Formula & Case & Theory & Remark & Energy change on filling the oxygen vacancy from ½F2 (charge 0 before and +1 after, Fermi level at the conduction band edge, negative if favourable) [eV] & Energy change on filling the oxygen vacancy from ½F2 (charge +2 before and +1 after, Fermi level at the conduction band edge, negative if favourable) [eV] \\
\hline
single F-for-O substitution in a low-density model of amorphous InGaZnO4 at 5.24 g/cm³ & avg. over sites & r2SCAN & a learned potential made the glass; not checked against measurements & -4.54 & -4.56 \\